## monoclinic TiCr2Ir3 [P2/c, #13]
r²SCAN results
ΔE_f: -0.48 eV atom⁻¹

## monoclinic Al2SnO5 [P2/m, #10]
r2SCAN+rVV10 results
ΔE_f: -2.78 eV atom⁻¹

## orthorhombic LiRaCl3 [Pnma, #62]
r2SCAN0 results
ΔE_f: -2.61 eV atom⁻¹

## tetragonal Sr2ZrReO6 [I4/m, #87]
r²SCAN results
ΔE_f: -2.95 eV atom⁻¹

## orthorhombic Mn2SiTeF6 [Fdd2, #43]
r2SCAN+U results
ΔE_f: -2.68 eV atom⁻¹

## orthorhombic TiGeRuO6 [C222_1, #20]
r²SCAN results
ΔE_f: -1.90 eV atom⁻¹

## monoclinic Co2Sn5 [C2/c, #15]
r²SCAN results
ΔE_f: 0.18 eV atom⁻¹

## orthorhombic Cu(OH)Br [Pbca, #61]
r2SCAN+rVV10 results
ΔE_f: -0.76 eV atom⁻¹

## monoclinic BaFe2TiO6 [C2/c, #15]
r2SCAN+U results
ΔE_f: -2.50 eV atom⁻¹

## monoclinic Li2Al2CrO5 [C2/m, #12]
r2SCAN+U results
ΔE_f: -2.74 eV atom⁻¹

## orthorhombic CoB [Pnma, #62]
r²SCAN results
ΔE_f: -0.29 eV atom⁻¹

## P4S5 [P212121]
r2SCAN+rVV10 results
ΔE_f: -0.14 eV atom⁻¹
measured: P4S5 (P21): formation enthalpy -72.8 kcal/mol (298 K)